Computed values

diamond-cubic germanium in No. 227, under 1.5 GPa
functional: GGA-PBE
bulk modulus: 64 GPa
experiment: Ge (diamond structure, Fd-3m) at ambient pressure: bulk modulus = 77 GPa (single crystal)

intermetallic ScLaCrGa₆ in No. 216
functional: GGA-PBE
formation energy: -0.40 eV/atom